Computed values

monoclinic hafnium(IV) oxide, complex of tin on the hafnium site and copper at an interstitial site (Sn_Hf–Cuᵢ), charge 0, spin 1/2, about C1 symmetry, nucleus: O with 2 Hf at 2.02 to 2.12 Å and 1 Sn at 2.17 Å, 2.17 Å from the atom with the most spin | r2SCAN on HSE06 geometries (remark: this charge is never the stable one; in a test radical the isotropic part was over 25% off the all-electron value) | ¹⁷O A_iso: -89.6 MHz | anisotropic part b of the ¹⁷O hyperfine interaction (A∥ = a_iso + 2b): -12.6 MHz
sapphire (aluminum(III) oxide), complex of yttrium on the aluminum site and zirconium on the aluminum site (Y_Al–Zr_Al), charge 0, spin 1/2, about C3 symmetry, nucleus: O with 3 Al at 1.83 to 1.98 Å and 1 Zr at 2.05 Å, 2.05 Å from the atom with the most spin, mean of 3 alike | r2SCAN on HSE06 geometries (remark: in a test radical the isotropic part was over 25% off the all-electron value) | ¹⁷O A_iso: -2.37 MHz | anisotropic part b of the ¹⁷O hyperfine interaction (A∥ = a_iso + 2b): -2.64 MHz
monoclinic zirconium(IV) oxide, osmium on the zirconium site (Os_Zr), charge +1, spin 3/2, about C1 symmetry, nucleus: O with 1 Os at 1.94 Å and 2 Zr at 2.12 to 2.13 Å, 1.94 Å from the atom with the most spin | PBEsol on HSE06 geometries | ¹⁷O A_iso: -2.21 MHz | anisotropic part b of the ¹⁷O hyperfine interaction (A∥ = a_iso + 2b): -3.68 MHz | nuclear quadrupole coupling constant of ¹⁷O: -3.55 MHz | net unpaired spin inside the atomic Voronoi polyhedron: 0.124 electrons